First-principles data

the reaction Ru(C2H5)Cp(CO)2* → Ru(CH3CH)Cp(CO)2* + H* on Ru(0001) precovered with 5.0 O per nm² (cell cross-section 1.59 nm^2) was studied in harmonic transition-state theory on RPBE//rev-vdW-DF2 (remark: may be too fast, as any rise to the separated fragments isn't counted; the reactant is unbound in this method, so this means little), where its decadic logarithm of the forward rate coefficient in s⁻¹ at 200 °C equals 7.2, its decadic logarithm of the forward rate coefficient in s⁻¹ at 300 °C equals 8.1 and its decadic logarithm of the forward rate coefficient in s⁻¹ at 400 °C equals 8.8.
Within harmonic transition-state theory on optB88-vdW//rev-vdW-DF2, the reaction Mo((CH3)3CN)2(N(CH3)2)* → Mo((CH3)3CN)(N(CH3)2)* + (CH3)3CN* on Mo(321) (remark: the same calculation in rev-vdW-DF2 missed its lab check on barriers) is found to have a decadic logarithm of the forward rate coefficient in s⁻¹ at 200 °C of 7.1, a decadic logarithm of the forward rate coefficient in s⁻¹ at 300 °C of 8.0 and a decadic logarithm of the forward rate coefficient in s⁻¹ at 400 °C of 8.7.
Within harmonic transition-state theory on optB88-vdW//rev-vdW-DF2, the reaction SiF3CH3* → CH3* + SiF3* on Ir(111) (remark: the same calculation in rev-vdW-DF2 missed its lab check on barriers; a much lower path may exist; DFT didn't follow the whole path) is found to have a decadic logarithm of the forward rate coefficient in s⁻¹ at 200 °C of -1.5, a decadic logarithm of the forward rate coefficient in s⁻¹ at 300 °C of 0.8, a decadic logarithm of the forward rate coefficient in s⁻¹ at 400 °C of 2.3, a lg(k_rev/s⁻¹) at 300 °C, site-normalised, unit coverages of -5.0 and a log10 of the reactive uptake coefficient per gas-surface collision at T = 300 °C of -11.5.
the reaction cyclo[C(O)CCHCHCCHCHCH2]* → CCHCHCCHCHCH2CO* on Rh(211) was studied in harmonic transition-state theory on optB88-vdW//rev-vdW-DF2 (remark: the same calculation in rev-vdW-DF2 missed its lab check on barriers), where its decadic logarithm of the forward rate coefficient in s⁻¹ at 200 °C equals 9.6, its decadic logarithm of the forward rate coefficient in s⁻¹ at 300 °C equals 10.2, its decadic logarithm of the forward rate coefficient in s⁻¹ at 400 °C equals 10.7 and its log10 k_r (s⁻¹) for the reverse reaction at 300 °C equals 0.6.